First-principles data

crystal	space group	case	functional	remark	result
m-hafnium oxide	-	Mg–vacancy complex (MgHf–VO)	r2SCAN	-	energy of the lowest-lying structure found with net charge 0 and pair distance 4.87 Å, referenced to the closest pair 0.96 eV; energy of the lowest-lying structure found with net charge 0 and pair distance 4.98 Å, referenced to the closest pair 1.03 eV
Ba4TiSb4	P42/nmc	substitutional Al impurity at the Ti site (AlTi)	r2SCAN+rVV10 with HSE06 band edges	further charges may be stable	(0/-) level relative to the valence band maximum 0.12 eV; (0/-) level's depth below the conduction band minimum 0.96 eV
chalcopyrite CdSnSb2	-	(110) slab, outermost layer CdSnSb2, subsurface CdSnSb2	r2SCAN+rVV10	-	specific surface energy 0.6 J/m2
CuZn3InS5	P1	Zn-on-In antisite defect (ZnIn), 1a site (0.5, 0.06, 0.8), most favorable growth conditions for the defect	r2SCAN with HSE06 band edges	-	E_form at the VBM (q = 0) 0.94 eV; E_form at the VBM (q = -1) 1.08 eV